Li₂NaSbBr₆ (space group R3)
functional: r2SCAN+rVV10
formation energy: -1.30 eV/atom

Sn₂Au₂Sr₃ (space group C2/m)
functional: r2SCAN meta-GGA
formation energy: -0.78 eV/atom